Zn3Co2Hf3(10-10) slab [P-62m], 17.4 Å film / PBEsol / DOS within ~0.2 eV of EF: 0.700 states/eV per atom
half-Heusler RuVSb, point defect Mn_Ru, 1 in 8 / r2SCAN (remark: doubtful) / total spin moment ms of the cell: 1 Bohr magnetons / maximum spin magnetic moment on a single atom: 2.601 Bohr magnetons
Zn2PdMg5 [Fmmm], point defect Cu_Pd, 1 in 4 / PBEsol (remark: doubtful) / DOS within ~0.4 eV of EF: 0.315 states/eV per atom
IrRu(11-20) slab [P-6m2], 6.8 Å film / r2SCAN / DOS within ~0.2 eV of EF: 1.384 states/eV per atom
SnCu3 [P63/mmc], point defect Pt_Sn, 1 in 6 / r2SCAN+rVV10 (remark: doubtful) / substitution energy E_sub: -0.33 eV
ZrInSeS [R3m], W substituting for Zr, 1 in 7 / rev-vdW-DF2 (remark: doubtful: the cells may differ in a second way, such as a distortion that only some of them made, so their differences needn't come from the stated change) / DOS within ~0.4 eV of EF: 0.399 states/eV per atom
VNiO4(110) slab [C2/c], 9.0 Å film / HSE06 / theoretical electronic band gap: 2.20 eV
WHg2TlF6 [Immm] / PBEsol / formation energy from the elements: -1.82 eV/atom
CuFeHf2(110) slab [P4/mmm], 8.8 Å film / HSE06 (remark: doubtful: it includes the strain energy of another functional's geometry) / surface energy per unit area: 1.86 J/m²
AlBaP2O8 [P-3m1], point defect Vac_P^0, 36-atom cell / HSE06 (remark: doubtful: the average over energy may be far from the value at the Fermi level itself, and can even change the other way) / DOS within ~0.4 eV of EF: 0.280 states/eV per atom
ZnNiRhHf(100) slab [I-4m2], 4.0 Å film / r2SCAN+rVV10 / DOS within ~0.2 eV of EF: 0.649 states/eV per atom
TaRuRhGa [I-4m2], Ge substituting for Ga, 1 in 8 / PBEsol / substitution energy E_sub: 0.40 eV
PbS [P63/mmc], (11-20) surface, 6.1 Å film / PBEsol / workfunction: 4.40 eV; vs expt.: PbS (Fm-3m): work function 4.8 eV
Sc5C(11-20) slab [R-3m], 4.9 Å film / HSE06 (remark: doubtful: it includes the strain energy of another functional's geometry) / surface energy per unit area: 1.54 J/m²
GaIn2Al3P4As2 [Cm] / HSE06 / theoretical density: 3.951 g cm⁻³ / avg. NN distance rNN: 2.406 Å / lattice constant a: 20.88 Å / cell parameter along the b axis: 4.016 Å / c-axis length: 6.949 Å / β angle of the conventional unit cell: 109.4 deg
Zn2CuRu [R-3m] / SevenNet-l3i5 (machine-learned potential) / shear modulus (VRH average): 37.93 GPa / modulus of elasticity (Hill average): 105.0 GPa / elastic constant C11: 227.3 GPa / elastic constant C12: 148.4 GPa / elastic constant C13: 93.94 GPa / elastic constant C33: 229.3 GPa
Pb3CdZr5 [P63/mcm] / PET-MAD-S 1.6 (machine-learned potential) / average volume per atom: 22.8 Å³ per atom
HfZr5N6 [P-6m2], Mo substituting for Zr (site 1 of 3), 1 in 20 / HSE12 / DOS within ~0.4 eV of EF: 0.187 states/eV per atom
LaRhPdIn2 [P4/nmm], (100) surface, 4.5 Å film / vdW-DF3-opt1 / DOS within ~0.2 eV of EF: 0.576 states/eV per atom
HgAgRbSe2 [C2/m], point defect Mg_Ag, 1 in 6 / PBEsol / substitution energy E_sub: -1.51 eV
La4BiAs2 [P21/m], neutral As interstitial, 28-atom cell, from the pure elements / SevenNet-l3i5 (machine-learned potential) / E_f: -0.87 eV
Al4Cu2Ag [R-3m], point defect Zn_Al (next to 12 Al), 1 in 16 / r2SCAN / substitution energy E_sub: 0.11 eV
ordered GeS0.5Te0.5 [Pmc21], 2D sheet, 4 layers / rSCAN (remark: doubtful) / ionization potential: 4.10 eV
Sc6Se5S [C2/m], (010) surface, 17.1 Å film / r2SCAN-L / DOS within ~0.2 eV of EF: 0.319 states/eV per atom
ordered Zr0.5Ti0.5As(11-20) slab [P-3m1], 9.2 Å film / HSE06 (remark: doubtful: it includes the strain energy of another functional's geometry) / surface energy per unit area: 1.52 J/m²
pyrite-type palladium diselenide, point defect Be_Pd, 1 in 16 / PBEsol / DOS within ~0.4 eV of EF: 0.561 states/eV per atom
MnCo3 [I4/mmm] / HSEsol / theoretical electronic band gap: 0.00 eV
ZrMnIr [C2/m], Ti substituting for Mn, 1 in 12 / HSE06 (remark: doubtful) / total spin moment ms of the cell: 1.779 Bohr magnetons
Ga6InAs7 [R3m], point defect Vac_Ga^0 (site 4 of 6), 42-atom cell, from the pure elements / PBEsol (remark: doubtful: it relaxed to a cell whose proportions differ from the given one's by over 8%) / E_f: 3.18 eV
MgHg3Se2Te2 [Pmm2], Ga substituting for Hg (next to 2 Se and 2 Te), 1 in 12 / PBEsol / theoretical occupied-unoccupied gap: 0.000 eV
BiRh2MgO6 [R3], point defect Vac_Rh^0 (site 1 of 2), 40-atom cell / HSEsol (remark: doubtful: the average over energy may be far from the value at the Fermi level itself, and can even change the other way) / DOS within ~0.4 eV of EF: 0.106 states/eV per atom
Ga2MgSiN4(100) slab [I-42m], 4.5 Å film / HSE06 / theoretical electronic band gap: 0.30 eV